Compound; Space group; Case; Theory; E_surf [J/m^2]
SbAs₃Te₆; P2₁/m, monoclinic; (203̄) surface; r2SCAN+rVV10; 0.2